Simulation summary

LC-ωPBE-D3(BJ)/SMD//B3LYP-D4 with no outer waters run on reaction [Ga(H2PO4)2(H2O)4]⁺ + H2PO4⁻ ⇌ [Ga(H2PO4)3(H2O)3] + H2O in water, ligand, in any protonation state: phosphate (remark: the same calculation in ωB97M-V/SMD missed its lab check; the method's mean absolute error on like measurements is 10.4 log units; a structure keeps a stray imaginary mode) finished: log K for binding at 25 °C = 9.7
PBEsol on rescaled r2SCAN geometries run on IrAl [No. 221], bromine trapped by the aluminum vacancy, Br adjacent to 8 Ir and 6 Al, including the cost of creating the Al vacancy, relative to gas-phase Br2 and pure aluminum (remark: not checked against measurements; the real crystal is probably full of vacancies, unlike this ideal one) finished: solution energy E_sol excluding zero-point energy = 5.96 eV, solution energy including r2SCAN zero-point energy = 5.98 eV
HSE06 run on α-Al2O3 [R-3c], Ge on Al's site next to N on O's site, in its lowest form at each charge (remark: the supercell may bias an open shell's anisotropy; not checked against measurements) finished: P_min (q = +1, E_F at VBM), lowest principal value of the elastic dipole tensor P_ij (P > 0 for expansion) = 2.0 eV, median eigenvalue of P_ij for q = +1 and E_F = E_v (positive = lattice expansion) = 5.1 eV, largest principal value of the elastic dipole tensor in charge state +1 with the Fermi level at the VBM (positive for lattice expansion) = 10.9 eV
rev-vdW-DF2 run on bond-breaking step that turns adsorbed CH3CNCH into adsorbed CH2CNCH plus hydrogen adatom on Co/Si-terminated CoSi2(110) (remark: this method missed its lab check) finished: activation energy (E_a) relative to the adsorbed reactant state = 0.63 eV
HSE06-D3(BJ)//r2SCAN+rVV10 run on OH-terminated amorphous SiO2 (4.1 OH nm⁻²), reaction O-H* + O-Ge(OH)3* → (O)2Ge(OH)2* + H2O (condensation; following O-H* + GeCl4 → O-GeCl3* + HCl and then O-GeCl3* + H2O → O-GeCl2(OH)* + HCl and then O-GeCl2(OH)* + H2O → O-GeCl(OH)2* + HCl and then O-GeCl(OH)2* + H2O → O-Ge(OH)3* + HCl; the grafted Ge is bonded to one O of the surface), lateral cell size 1.45 nm² (remark: one patch of a glass that a learned potential made) finished: slab LUMO energy relative to vacuum after the reaction step (any gaseous product removed) = -1.85 eV
HSE06 run on InAl3As4 [P-43m], Ru on In's site, an ordered alloy finished: ZPL of the conduction-band-to-defect transition (initial charge state +1) = 1.35 eV, Franck–Condon shift for electron capture at charge +1 = 0.21 eV, mean phonon energy ħω for electron capture at q = +1 = 27 meV, lower-bound Huang-Rhys factor for capture of an electron by the defect with charge +1 = 7.6, classical electron capture barrier ΔE_b (initial charge +1) = 1.58 eV, peak photon energy emitted if electron capture by the +1 charge state is radiative = 1.14 eV
r2SCAN run on In-Zn-O in the amorphous phase (In:Zn at. ratio 5:1), In atom (bonded to 5 O at 2.05 to 2.42 Å), quenched, defect-free, sample ID 7 (remark: such values missed their lab check, which had only other elements; a learned potential made the glass) finished: ¹¹⁵In C_Q = -230 MHz, η (EFG) = 0.57
ωB97M-V//ωB97X-D3(BJ) run on the gas-phase protolysis TaH3Cp2 + HCOOH → TaH2(HCOO)Cp2 + H2 (remark: this method missed its lab check on transition metals' reaction enthalpies) finished: molar reaction enthalpy Δ_rH at T = 298 K = -54.1 kJ/mol, Gibbs free energy of reaction at 100 °C and 1 bar = -34.3 kJ/mol, Gibbs free energy of reaction at 200 °C and 1 bar = -29.3 kJ/mol, Gibbs free energy of reaction at 300 °C and 1 bar = -24.7 kJ/mol, Gibbs free energy of reaction at 400 °C and 1 bar = -20.2 kJ/mol
PBEsol run on SnO2 [No. 136], rutile-type structure, uniaxial tension along [001], other stresses relaxed finished: true tensile stress σ at ε = 1% = 2.92 GPa, true tensile stress σ at ε = 2.5% = 6.92 GPa, true tensile stress σ at ε = 5% = 12.9 GPa, true tensile stress σ at ε = 7.5% = 17.9 GPa, true tensile stress σ at ε = 10% = 21.9 GPa, true tensile stress σ at ε = 12.5% = 25.2 GPa
PBEsol (partly with r2SCAN force constants) + T-matrix and Boltzmann transport run on 4H-SiC, point defect Cd_C, 4H, C(h) site, neutral charge state, 2 unpaired electrons, defect concentration 1×10²⁰ cm⁻³, directionally averaged (remark: the same calculation in r2SCAN missed its lab check; leaves out scattering by the defect's spin or reorientation; from a small supercell, whose images affect the defect strongly) finished: lattice contribution to thermal conductivity at room temperature including boundary scattering with L_b = 20 nm = 22.1 W m-1 K-1, lattice contribution to thermal conductivity at room temperature including boundary scattering with L_b = 100 nm = 42.9 W m-1 K-1, lattice contribution to thermal conductivity at room temperature including boundary scattering with L_b = 1000 nm = 65.7 W m-1 K-1
r2SCAN run on In-Ga-O in the amorphous phase (In:Ga at. ratio 2:1), O atom (bonded to 1 In and 2 Ga; 2.73 Å from the defect) at an O vacancy (charge +2; the missing O was bonded to 2 In and 2 Ga; nearest metals Ga at 2.3 Å, Ga at 2.3 Å, In at 2.4 Å, In at 2.4 Å and In at 3.6 Å) (remark: not checked against measurements; a learned potential made the glass; without the cell's charged background, about 0.2 eV higher per unit of positive charge; with the core hole its sign may differ) finished: initial-state O 1s binding energy relative to the average for oxygen in the defect-free film = 0.40 eV, initial-state contribution to the O 1s binding energy shift, referenced to the same atom with no defect present = 0.14 eV
r2SCAN molecular dynamics run on rearranged form of bare monoclinic HfO2(001), then modified (O replaced by 2 F: 0.9 per nm²), recoil ejection of HfF from the surface, kick along the outward normal to the group HfF as a whole with ligands that it shared with its neighbours, which has 6 Hf-O and 1 F-Hf bonds to the surface and whose Hf lies 1.42 Å below the highest atom, 1.06 nm² cell at 0 K (remark: not checked against measurements) finished: estimated residual outward kinetic energy of HfFO2 after escape, for a recoil energy of 23.85 eV = 0.07 eV, estimated residual outward kinetic energy of HfFO2 after escape, for a recoil energy of 26.75 eV = 4.30 eV, estimated residual outward kinetic energy of HfFO2 after escape, for a recoil energy of 32.67 eV = 11.42 eV